Computed values

We ran r2SCAN+SOC on Rb2CdF6 (Fm-3m) and found that its mean atomic volume is 17.5 Å^3/atom.
When LuScIn4S8 (C2/m) (-3% biaxial strain in the (010) plane) is calculated with PET-OMAD-S (machine-learned potential), the mean atomic volume is 23.0 Å^3/atom.
When MgBe2As2 (P-3m1) is calculated with PET-OMat-S+D3(BJ) (machine-learned potential), the mean atomic volume is 15.4 Å^3/atom.
When ScZrAg4Ga2 (P-6m2) is calculated with PBEsol, the mean atomic volume is 18.3 Å^3/atom.
We ran LDA on In3As2Sb (I-4m2) and found that its mean atomic volume is 29.3 Å^3/atom.
We ran HSE06 on RhCuGa2 (I-4m2) and found that its mean atomic volume is 13.6 Å^3/atom.
We ran MACE-MPA-0 (machine-learned potential) on LaLuS3 (Pnma) and found that its mean atomic volume is 24.2 Å^3/atom.
We ran rev-vdW-DF2 on RbRhTe2 (R3m) and found that its mean atomic volume is 29.3 Å^3/atom.